{"compound": "monoclinic Th(SeO3)(SeO4)", "space_group": "P21/c", "method": "DFT-r2SCAN", "computed lowest direct bandgap [eV]": 4.78}
{"compound": "rhombohedral Mg2Cu3Zn", "space_group": "R-3m", "method": "DFT-r2SCAN", "bulk modulus K [GPa]": 98}
{"compound": "orthorhombic Pb2TiO4", "space_group": "Pnma", "system": "start: r²SCAN", "method": "GW (G0W0@r2SCAN)", "computed electronic band gap [eV]": 3.9}
{"compound": "orthorhombic Cd3BeO4", "space_group": "Pmn21", "system": "In dopant on a Cd site", "method": "the study of a defect (r2SCAN, against HSE06's band edges)", "E_form (mid-gap Fermi level, growth conditions favoring the defect) [eV]": -1.28, "defect formation energy at mid-gap on the lowest-energy site under the most favorable growth conditions [eV]": -1.28}
{"compound": "rhombohedral In6WO12", "space_group": "R-3", "method": "DFT-r2SCAN", "bulk modulus K [GPa]": 174}
{"compound": "In4GeSb2Te", "space_group": "I-42m", "method": "DFT-r2SCAN", "V/N [Å³ per atom]": 34}
{"compound": "tetragonal Zr4AuIn3(111) surface", "space_group": "P4/mmm", "method": "DFT-r2SCAN", "specific surface energy [J m⁻²]": 1.5}
{"compound": "M-YTaO4", "space_group": "C2/c", "method": "r2SCAN, of the electrons alone, at long wavelengths", "linear birefringence": 0.122, "index of refraction (n)": 2.072}